Relaxed structures from a DFT study of a Si vacancy near the interface of Si3N4 on Si(001)

They can include metastable forms and reference structures, such as a clean host or a free molecule. Learned potentials proposed many of the starting structures, and made any amorphous part.

A periodic cell (H18N72Si162, charge +1, net moment 1 μB), relaxed in r2SCAN:
252
Lattice="11.5491 0 0 0 11.5491 0 0.5542 0.4135 28.1478" pbc="T T T"
H 7.212 2.541 0.016
Si 6.563 8.946 0.039
N 6.872 3.51 0.082
N 11.415 5.012 0.106
N 6.562 10.635 0.133
H 0.087 5.992 0.238
N 4.036 3.918 0.469
N 4.154 0.218 0.571
Si 9.717 0.453 0.791
Si 9.936 4.545 0.987
Si 9.72 8.47 0.965
Si 2.482 3.439 1.147
Si 5.625 3.781 1.239
Si 2.548 11.509 1.232
Si 2.807 7.718 1.329
Si 5.638 11.407 1.414
Si 5.202 7.838 1.552
Si 9.956 2.353 2.228
Si 2.129 5.656 2.345
Si 9.775 6.394 2.378
Si 5.883 5.808 2.505
Si 9.622 10.206 2.483
Si 5.939 1.893 2.627
Si 2.152 9.63 2.577
Si 2.253 1.786 2.716
Si 5.692 9.681 2.942
Si 8.008 2.162 3.72
Si 0.196 6.042 3.701
Si 0.196 2.134 3.802
Si 7.875 6.047 3.763
Si 0.09 9.897 3.764
Si 3.967 5.733 3.884
Si 7.808 9.852 3.945
Si 4.074 1.847 4.141
Si 3.812 9.724 4.237
Si 0.174 4.104 5.112
Si 7.924 4.079 5.109
Si 0.154 7.951 5.146
Si 0.138 0.209 5.234
Si 7.834 0.278 5.21
Si 7.859 7.888 5.224
Si 4.042 3.897 5.309
Si 3.976 7.685 5.312
Si 3.859 11.566 5.649
Si 2.058 3.999 6.546
Si 9.82 4.073 6.511
Si 2.03 7.701 6.544
Si 9.806 7.877 6.548
Si 9.747 0.211 6.575
Si 6.022 4.019 6.555
Si 5.953 7.82 6.595
Si 5.962 0.178 6.683
Si 1.829 11.592 6.916
Si 9.803 2.172 7.91
Si 9.823 5.967 7.923
Si 6.029 9.745 7.95
Si 9.861 9.814 7.902
Si 2.01 2.128 8.002
Si 5.971 2.14 7.977
Si 2.069 5.895 7.99
Si 5.987 5.918 7.952
Si 0.379 9.955 9.064
Si 4.001 2.159 9.281
Si 7.906 2.163 9.308
Si 4.04 5.939 9.284
Si 7.906 5.954 9.304
Si 11.718 5.987 9.328
Si 7.953 9.748 9.335
Si 11.669 2.23 9.36
Si 4.17 9.74 9.365
Si 4.003 0.187 10.566
Si 7.907 0.193 10.582
Si 11.751 0.224 10.566
Si 0.296 7.972 10.581
Si 4.007 4.063 10.682
Si 7.89 4.076 10.709
Si 4.053 7.822 10.703
Si 7.92 7.832 10.719
Si 11.718 4.13 10.751
Si 2.108 0.22 11.943
Si 5.965 0.213 11.898
Si 9.827 11.674 11.927
Si 5.928 4.089 12.036
Si 9.893 7.851 12.015
Si 2.12 4.1 12.092
Si 9.805 4.096 12.087
Si 5.974 7.832 12.096
Si 2.142 7.861 12.089
Si 9.837 2.068 13.237
Si 2.161 2.118 13.341
Si 5.894 2.126 13.296
Si 9.823 9.776 13.326
Si 2.09 9.872 13.316
Si 5.991 9.874 13.265
Si 9.851 5.971 13.542
Si 5.907 5.916 13.552
Si 2.155 5.956 13.582
Si 7.879 2.017 14.502
Si 11.745 2.03 14.583
Si 4.061 10.032 14.563
Si 7.887 9.743 14.657
Si 11.725 9.789 14.702
Si 4.042 2.201 14.779
Si 7.852 5.871 14.887
Si 11.783 5.94 14.972
Si 4.045 5.944 15.1
Si 7.872 11.725 15.905
Si 7.898 3.752 16.046
Si 4.134 8.232 15.966
Si 11.658 11.733 16.011
Si 4.03 0.289 16.117
Si 11.736 3.802 16.082
Si 7.788 7.876 16.133
Si 11.853 7.989 16.236
Si 4.014 3.816 16.56
H 9.624 9.797 17.124
Si 9.7 0.683 17.276
Si 9.818 3.16 17.271
Si 9.754 8.309 17.302
Si 2.372 8.686 17.392
Si 6.05 11.709 17.374
Si 2.007 11.793 17.394
Si 5.922 8.538 17.457
Si 6.198 3.229 17.627
Si 1.825 3.315 17.724
N 6.096 10.142 18.165
N 2.121 10.252 18.252
N 6.304 1.559 18.438
N 1.643 1.646 18.471
N 2.785 7.438 18.54
N 5.669 7.386 18.732
H 6.405 6.689 18.815
N 9.825 4.001 18.861
N 6.672 4.34 18.932
N 1.355 4.528 18.932
H 11.6 7.183 18.892
H 6.822 10.105 18.893
N 4.037 5.103 19.428
Si 4.195 6.837 19.403
N 11.143 9.889 19.435
Si 9.939 11.154 19.398
Si 1.37 7.334 19.536
Si 9.834 8.713 19.613
Si 8.247 4.069 19.664
Si 11.35 4.251 19.753
Si 1.256 10.151 19.788
Si 0.798 1.37 20.043
N 8.761 10.077 20.12
N 10.684 0.874 20.212
Si 6.436 1.687 20.205
Si 5.39 4.303 20.178
Si 2.49 4.894 20.258
H 10.061 1.657 20.387
N 1.649 8.734 20.545
N 7.844 2.62 20.603
N 5.123 2.705 20.686
N 0.522 2.927 20.651
N 1.762 6.333 20.812
N 1.605 11.537 20.801
H 4.014 10.248 20.868
N 9.31 7.759 20.984
H 6.141 8.662 21.034
N 8.411 5.047 21.08
N 4.173 7.173 21.181
N 10.968 5.066 21.265
N 6.009 0.561 21.494
Si 2.595 7.726 21.527
H 6.536 5.793 21.6
Si 8.362 9.215 21.598
N 5.799 5.101 21.659
Si 9.612 6.148 21.681
N 6.636 9.217 21.731
N 3.108 4.374 21.808
N 4.002 10.394 21.88
Si 11.262 3.484 22.039
Si 8.314 3.587 21.988
Si 4.901 1.795 22.144
Si 4.303 5.702 22.209
Si 2.667 11.473 22.224
Si 5.715 10.571 22.284
N 3.186 1.575 22.354
N 9.797 2.773 22.378
H 11.602 8.761 22.487
Si 2.518 3.105 22.829
H 11.031 11.565 22.798
N 11.316 7.965 23.047
N 2.422 8.075 23.113
N 0.833 3.037 23.214
N 8.975 9.534 23.232
N 9.299 6.409 23.42
N 8.003 3.804 23.703
N 5.452 2.029 23.808
Si 9.826 8.077 23.829
N 2.109 10.837 23.802
N 10.9 11.519 23.809
N 8.232 0.938 23.857
Si 9.115 2.408 23.898
N 4.232 5.94 23.916
Si 1.115 7.424 23.929
N 6.062 10.817 23.998
N 1.368 5.782 24.089
H 4.446 7.918 24.238
Si 9.237 11.074 24.177
Si 2.678 9.245 24.313
Si 6.597 0.876 24.439
N 3.092 3.523 24.371
H 0.603 5.268 24.515
Si 8.398 5.319 24.48
Si 2.835 5.196 24.742
N 4.31 8.816 24.693
Si 11.991 2.74 24.836
Si 0.809 11.535 24.768
N 7.051 6.295 24.893
Si 5.504 5.632 25.02
N 10.284 2.506 25.073
Si 4.476 2.788 25.061
N 1.415 8.428 25.325
Si 5.565 9.765 25.281
N 1.299 1.481 25.532
N 10.105 8.388 25.556
N 5.25 4.128 25.794
N 11.95 4.079 25.904
N 8.818 10.83 25.859
N 9.106 4.87 26.026
N 11.896 10.708 26.142
N 6.583 0.999 26.187
N 3.931 1.725 26.31
Si 10.309 3.715 26.253
N 6.99 8.831 26.292
Si 11.671 9.03 26.256
Si 8.828 9.217 26.355
N 2.821 5.323 26.486
Si 6.774 7.065 26.451
N 4.76 10.57 26.524
N 5.198 6.507 26.577
Si 2.313 1.708 26.933
Si 5.041 0.627 26.995
H 4.036 10.032 26.981
Si 8.006 11.932 27.03
Si 4.448 5.048 27.07
Si 1.424 4.564 27.158
H 10.268 3.263 27.645
Si 8.578 5.069 27.696
N 7.785 6.569 27.709
Si 12.002 11.07 27.818
N 9.037 1.327 27.901
N 2.06 3.169 27.944
H 2.974 8.308 28.048
N 11.608 9.244 28.028
N 2.04 11.875 27.993
H 8.387 7.298 28.083
N 8.845 8.992 28.067

A periodic cell (H18N72Si162), relaxed in r2SCAN:
252
Lattice="11.5491 0 0 0 11.5491 0 0.5542 0.4135 28.1478" pbc="T T T"
H 7.214 2.549 0.033
N 6.879 3.518 0.096
N 11.423 5.023 0.1
Si 6.571 8.949 0.061
N 6.561 10.639 0.139
H 0.13 5.989 0.268
N 4.04 3.932 0.474
N 4.156 0.218 0.577
Si 9.727 0.457 0.805
Si 9.955 4.571 1.01
Si 9.733 8.472 0.983
Si 2.486 3.454 1.161
Si 2.549 11.512 1.246
Si 5.628 3.795 1.254
Si 2.815 7.726 1.352
Si 5.64 11.414 1.427
Si 5.209 7.845 1.573
Si 9.958 2.367 2.232
Si 2.144 5.668 2.377
Si 9.83 6.414 2.415
Si 5.897 5.817 2.526
Si 9.65 10.207 2.503
Si 5.926 1.9 2.642
Si 2.163 9.638 2.602
Si 2.249 1.794 2.721
Si 5.697 9.692 2.962
Si 8.002 2.166 3.721
Si 0.192 2.168 3.807
Si 7.906 6.049 3.764
Si 0.257 6.128 3.784
Si 0.114 9.904 3.818
Si 3.984 5.74 3.911
Si 7.824 9.853 3.949
Si 4.057 1.832 4.167
Si 3.821 9.709 4.269
Si 0.188 4.139 5.119
Si 7.931 4.081 5.112
Si 0.12 0.253 5.237
Si 7.807 0.281 5.21
Si 7.933 7.886 5.221
Si 4.044 3.889 5.316
Si 0.333 8.022 5.299
Si 4.005 7.667 5.353
Si 3.804 11.552 5.687
Si 9.828 4.089 6.513
Si 9.719 0.229 6.568
Si 2.063 4.038 6.556
Si 6.026 4.003 6.557
Si 6.018 7.802 6.568
Si 9.879 7.9 6.556
Si 5.931 0.147 6.685
Si 2.268 7.973 6.869
Si 1.745 11.606 6.969
Si 9.788 2.186 7.909
Si 5.999 5.905 7.947
Si 9.843 5.983 7.926
Si 5.996 9.702 7.943
Si 9.822 9.837 7.902
Si 5.952 2.116 7.971
Si 1.985 2.163 7.988
Si 2.111 5.926 7.979
Si 0.355 10.056 9.004
Si 3.919 9.538 9.057
Si 3.972 2.093 9.267
Si 7.887 2.153 9.302
Si 4.053 5.873 9.295
Si 7.917 5.946 9.297
Si 0.2 6.012 9.314
Si 7.913 9.739 9.321
Si 11.654 2.259 9.36
Si 3.924 11.573 10.413
Si 0.3 8.019 10.536
Si 7.873 0.179 10.571
Si 11.705 0.252 10.565
Si 4.008 3.994 10.677
Si 7.883 4.067 10.702
Si 11.713 4.157 10.744
Si 4.052 7.794 10.651
Si 7.915 7.825 10.709
Si 5.88 11.702 11.81
Si 2.096 0.192 11.889
Si 9.79 11.678 11.922
Si 5.921 4.056 12.03
Si 2.143 7.852 12.048
Si 9.899 7.858 11.986
Si 2.116 4.083 12.079
Si 9.798 4.095 12.08
Si 5.954 7.816 12.064
Si 5.864 2.067 13.246
Si 9.817 2.064 13.233
Si 5.975 9.855 13.236
Si 2.154 2.088 13.307
Si 9.813 9.772 13.313
Si 2.081 9.858 13.287
Si 5.892 5.902 13.528
Si 9.842 5.976 13.523
Si 2.146 5.951 13.556
Si 7.846 1.993 14.476
Si 4.049 10.021 14.542
Si 11.739 2.011 14.562
Si 7.871 9.735 14.635
Si 11.72 9.777 14.683
Si 4.03 2.181 14.754
Si 7.838 5.864 14.866
Si 11.776 5.929 14.953
Si 4.034 5.936 15.079
Si 7.863 11.712 15.894
Si 7.879 3.737 16.023
Si 4.122 8.225 15.952
Si 11.654 11.719 15.998
Si 4.021 0.277 16.103
Si 11.731 3.787 16.064
Si 7.775 7.869 16.118
Si 11.844 7.978 16.222
Si 4.006 3.803 16.535
H 9.616 9.786 17.121
Si 9.693 0.671 17.262
Si 9.807 3.148 17.252
Si 9.743 8.297 17.291
Si 5.911 8.531 17.443
Si 2.362 8.676 17.381
Si 6.041 11.702 17.364
Si 2 11.783 17.383
Si 6.19 3.223 17.616
Si 1.819 3.308 17.711
N 6.083 10.134 18.159
N 2.116 10.244 18.246
N 6.297 1.551 18.434
N 1.637 1.638 18.464
N 2.777 7.432 18.537
N 5.661 7.38 18.724
N 9.818 3.99 18.849
H 6.394 6.678 18.796
N 6.667 4.332 18.926
N 1.351 4.519 18.927
H 11.594 7.18 18.892
H 6.814 10.095 18.881
N 4.032 5.097 19.425
Si 4.189 6.832 19.396
N 11.14 9.882 19.43
Si 9.936 11.148 19.386
Si 1.365 7.331 19.533
Si 9.829 8.706 19.605
Si 8.243 4.062 19.658
Si 11.344 4.241 19.744
Si 1.254 10.145 19.782
Si 0.795 1.363 20.035
N 8.758 10.071 20.115
N 10.681 0.866 20.206
Si 6.432 1.682 20.2
Si 5.386 4.298 20.172
Si 2.485 4.889 20.253
H 10.059 1.648 20.378
N 1.645 8.73 20.544
N 7.841 2.615 20.601
N 0.517 2.919 20.647
N 5.121 2.701 20.685
N 1.757 6.328 20.809
N 1.604 11.532 20.797
H 4.017 10.245 20.869
N 9.309 7.755 20.982
H 6.145 8.668 21.029
N 8.409 5.041 21.076
N 4.169 7.169 21.176
N 10.964 5.059 21.258
N 6.008 0.559 21.495
Si 2.591 7.721 21.525
H 6.534 5.788 21.593
Si 8.365 9.213 21.596
N 5.796 5.097 21.652
Si 9.61 6.143 21.679
N 6.638 9.216 21.732
N 3.104 4.371 21.805
N 4.003 10.393 21.881
Si 11.262 3.478 22.036
Si 8.314 3.582 21.986
Si 4.902 1.793 22.146
Si 4.301 5.699 22.205
Si 2.666 11.471 22.222
Si 5.716 10.57 22.288
N 3.186 1.573 22.353
N 9.797 2.767 22.377
H 11.603 8.762 22.495
Si 2.518 3.103 22.829
H 11.032 11.566 22.803
N 11.317 7.964 23.05
N 2.423 8.074 23.112
N 0.833 3.036 23.213
N 8.978 9.533 23.231
N 9.301 6.406 23.419
N 8.006 3.804 23.702
N 5.454 2.026 23.811
Si 9.828 8.076 23.834
N 2.11 10.836 23.801
N 10.902 11.519 23.813
N 8.234 0.937 23.86
Si 9.117 2.408 23.901
N 4.236 5.938 23.913
Si 1.117 7.424 23.933
N 6.065 10.816 24.001
N 1.371 5.781 24.091
H 4.449 7.918 24.238
Si 9.239 11.073 24.183
Si 2.681 9.244 24.313
Si 6.599 0.875 24.445
N 3.096 3.522 24.369
H 0.609 5.269 24.527
Si 8.4 5.318 24.486
Si 2.839 5.195 24.743
N 4.314 8.817 24.691
Si 11.993 2.742 24.839
Si 0.812 11.537 24.773
N 7.055 6.296 24.894
Si 5.507 5.634 25.023
N 10.286 2.51 25.074
Si 4.479 2.788 25.066
N 1.417 8.43 25.326
Si 5.568 9.764 25.288
N 1.304 1.484 25.534
N 10.106 8.39 25.559
N 5.253 4.129 25.794
N 11.953 4.079 25.907
N 8.819 10.829 25.862
N 9.108 4.871 26.032
N 11.902 10.71 26.146
N 6.586 1 26.191
N 3.935 1.726 26.314
Si 10.311 3.717 26.259
N 6.993 8.832 26.297
Si 11.675 9.032 26.264
Si 8.83 9.217 26.366
N 2.825 5.324 26.484
Si 6.778 7.068 26.455
N 4.757 10.573 26.523
N 5.201 6.51 26.575
Si 2.317 1.711 26.943
Si 5.044 0.627 27.004
H 4.047 10.03 26.996
Si 8.01 11.933 27.04
Si 4.452 5.051 27.075
Si 1.429 4.566 27.162
H 10.267 3.269 27.651
Si 8.591 5.075 27.713
N 7.792 6.573 27.708
Si 12.006 11.074 27.825
N 9.047 1.322 27.905
N 2.067 3.174 27.948
N 11.613 9.248 28.031
N 2.046 11.876 27.998
H 8.384 7.303 28.094
H 2.984 8.312 28.069
N 8.853 8.997 28.079

A periodic cell (H18N72Si162, charge -1, net moment 1 μB), relaxed in r2SCAN:
252
Lattice="11.5491 0 0 0 11.5491 0 0.5542 0.4135 28.1478" pbc="T T T"
H 7.184 2.56 0.053
N 6.848 3.53 0.103
N 11.394 5.026 0.094
Si 6.556 8.949 0.072
N 6.544 10.639 0.143
H 0.122 5.977 0.306
N 4.023 3.934 0.477
N 4.14 0.215 0.577
Si 9.703 0.454 0.814
Si 9.92 4.557 0.995
Si 9.713 8.467 0.986
Si 2.468 3.465 1.168
Si 5.604 3.804 1.273
Si 2.533 11.517 1.254
Si 2.793 7.736 1.357
Si 5.62 11.412 1.436
Si 5.186 7.846 1.576
Si 9.943 2.367 2.233
Si 2.119 5.677 2.381
Si 9.766 6.395 2.392
Si 9.621 10.205 2.502
Si 5.918 1.903 2.646
Si 5.838 5.829 2.566
Si 2.138 9.647 2.61
Si 2.244 1.803 2.724
Si 5.665 9.687 2.972
Si 7.994 2.167 3.73
Si 0.185 6.086 3.731
Si 0.18 2.155 3.8
Si 7.858 6.057 3.777
Si 0.081 9.898 3.815
Si 3.92 5.817 3.972
Si 7.794 9.856 3.955
Si 4.06 1.859 4.167
Si 3.79 9.735 4.285
Si 0.178 4.123 5.11
Si 7.921 4.085 5.121
Si 0.142 0.252 5.234
Si 7.821 0.282 5.222
Si 0.197 7.946 5.206
Si 7.825 7.892 5.241
Si 4.033 3.919 5.313
Si 3.821 7.757 5.482
Si 3.82 11.589 5.684
Si 9.826 4.077 6.515
Si 9.795 7.877 6.53
Si 9.75 0.209 6.567
Si 2.059 4.041 6.557
Si 6.015 4.031 6.563
Si 5.908 7.847 6.607
Si 5.946 0.172 6.694
Si 1.91 8.018 6.895
Si 1.782 11.619 6.966
Si 9.819 2.167 7.908
Si 2.061 5.936 7.937
Si 9.836 5.972 7.926
Si 9.948 9.806 7.882
Si 5.975 2.144 7.979
Si 2.016 2.171 7.967
Si 5.98 5.933 7.958
Si 6.062 9.75 7.983
Si 0.655 9.886 8.742
Si 3.998 2.156 9.274
Si 7.92 2.157 9.302
Si 4.018 5.948 9.271
Si 0.193 5.955 9.329
Si 7.914 5.955 9.296
Si 4.125 9.742 9.312
Si 8.024 9.746 9.308
Si 11.695 2.193 9.354
Si 0.283 11.654 10.427
Si 0.328 7.978 10.518
Si 4.05 0.172 10.554
Si 7.952 0.18 10.573
Si 4.017 4.065 10.666
Si 7.904 4.072 10.701
Si 11.726 4.096 10.739
Si 4.079 7.836 10.684
Si 7.953 7.834 10.711
Si 2.128 0.2 11.895
Si 5.997 0.213 11.882
Si 9.916 11.636 11.853
Si 5.939 4.083 12.025
Si 9.944 7.831 11.98
Si 2.132 4.086 12.08
Si 9.821 4.074 12.081
Si 2.153 7.845 12.054
Si 5.991 7.826 12.074
Si 9.877 2.025 13.197
Si 6.014 9.868 13.249
Si 2.179 2.093 13.312
Si 5.929 2.116 13.285
Si 9.853 9.759 13.293
Si 2.112 9.858 13.284
Si 5.932 5.914 13.538
Si 9.87 5.961 13.524
Si 2.174 5.951 13.561
Si 7.918 1.999 14.48
Si 4.078 10.021 14.543
Si 11.769 2.019 14.567
Si 7.915 9.736 14.632
Si 11.749 9.78 14.678
Si 4.062 2.182 14.756
Si 7.875 5.857 14.875
Si 11.803 5.93 14.955
Si 4.062 5.934 15.079
Si 7.889 11.712 15.893
Si 7.921 3.736 16.032
Si 4.146 8.224 15.954
Si 11.678 11.721 15.996
Si 4.044 0.277 16.105
Si 11.751 3.792 16.071
Si 7.804 7.868 16.118
Si 11.867 7.982 16.221
Si 4.029 3.801 16.537
H 9.638 9.788 17.135
Si 9.717 0.672 17.264
Si 9.833 3.149 17.264
Si 9.768 8.297 17.293
Si 5.935 8.527 17.444
Si 2.383 8.678 17.381
Si 6.063 11.698 17.362
Si 2.02 11.785 17.386
Si 6.211 3.216 17.613
Si 1.837 3.307 17.714
N 6.108 10.131 18.16
N 2.134 10.245 18.252
N 6.315 1.546 18.438
N 1.653 1.638 18.472
N 2.798 7.436 18.542
N 5.683 7.382 18.735
H 6.409 6.673 18.799
N 9.835 3.991 18.861
N 6.681 4.33 18.926
N 1.365 4.518 18.933
H 11.613 7.181 18.89
H 6.845 10.095 18.876
N 4.047 5.102 19.43
Si 4.206 6.837 19.402
N 11.153 9.882 19.438
Si 9.95 11.148 19.386
Si 1.382 7.333 19.532
Si 9.842 8.704 19.607
Si 8.256 4.061 19.658
Si 11.358 4.244 19.752
Si 1.267 10.145 19.783
Si 0.805 1.364 20.037
N 8.77 10.071 20.115
N 10.691 0.864 20.214
Si 6.439 1.681 20.2
Si 5.4 4.298 20.171
Si 2.498 4.891 20.254
H 10.069 1.649 20.377
N 1.659 8.731 20.546
N 7.847 2.615 20.603
N 5.128 2.702 20.685
N 0.525 2.919 20.652
N 1.767 6.329 20.81
N 1.612 11.532 20.801
H 4.017 10.246 20.874
N 9.316 7.755 20.985
H 6.155 8.682 21.013
N 8.416 5.042 21.076
N 4.178 7.169 21.185
N 10.973 5.06 21.266
N 6.011 0.56 21.498
Si 2.598 7.72 21.53
H 6.54 5.788 21.6
Si 8.371 9.215 21.595
N 5.804 5.095 21.656
Si 9.615 6.144 21.683
N 6.643 9.221 21.728
N 3.111 4.369 21.807
N 4.006 10.394 21.885
Si 11.264 3.477 22.038
Si 8.316 3.583 21.985
Si 4.905 1.795 22.146
Si 4.308 5.696 22.208
Si 2.669 11.472 22.227
Si 5.72 10.571 22.289
N 3.189 1.574 22.354
N 9.799 2.768 22.378
H 11.597 8.761 22.498
Si 2.519 3.103 22.831
H 11.028 11.562 22.806
N 11.312 7.962 23.053
N 2.419 8.075 23.116
N 0.834 3.035 23.215
N 8.976 9.533 23.232
N 9.297 6.405 23.423
N 8.002 3.801 23.698
N 5.45 2.027 23.814
Si 9.822 8.076 23.838
N 2.107 10.838 23.805
N 10.898 11.516 23.817
N 8.23 0.937 23.861
Si 9.114 2.407 23.9
N 4.232 5.936 23.914
Si 1.113 7.425 23.936
N 6.062 10.815 24.003
N 1.367 5.782 24.09
H 4.446 7.919 24.235
Si 9.234 11.073 24.189
Si 2.676 9.245 24.319
Si 6.594 0.874 24.449
N 3.092 3.522 24.371
H 0.607 5.27 24.532
Si 8.393 5.314 24.486
Si 2.834 5.195 24.745
N 4.309 8.816 24.691
Si 11.99 2.745 24.841
Si 0.807 11.538 24.779
N 7.047 6.294 24.893
Si 5.5 5.631 25.027
N 10.283 2.508 25.07
Si 4.472 2.786 25.071
N 1.408 8.432 25.328
Si 5.564 9.763 25.291
N 1.298 1.486 25.536
N 10.097 8.393 25.561
N 5.244 4.128 25.799
N 11.942 4.086 25.904
N 8.807 10.829 25.864
N 9.091 4.856 26.03
N 6.574 0.998 26.193
N 11.895 10.712 26.151
N 3.925 1.725 26.316
Si 10.303 3.71 26.262
N 6.98 8.833 26.29
Si 11.666 9.035 26.27
Si 8.815 9.217 26.368
N 2.815 5.327 26.485
Si 6.768 7.07 26.455
N 4.744 10.573 26.518
N 5.192 6.509 26.573
Si 5.032 0.625 27.009
Si 2.306 1.714 26.95
H 4.048 10.023 27.004
Si 7.995 11.932 27.047
Si 4.441 5.053 27.081
Si 1.414 4.571 27.165
H 10.276 3.243 27.644
Si 8.57 5.069 27.71
N 7.785 6.574 27.702
Si 11.991 11.077 27.833
N 9.031 1.326 27.904
N 2.054 3.179 27.946
N 11.594 9.249 28.033
N 2.031 11.881 28.001
H 8.373 7.301 28.098
H 2.965 8.331 28.073
N 8.836 8.998 28.077
